When substitutional As on the Se site in LiH$_2$SeI [Pmma] (site fraction 1/8) is calculated with PBEsol, the net spin magnetic moment per cell is 1 μB.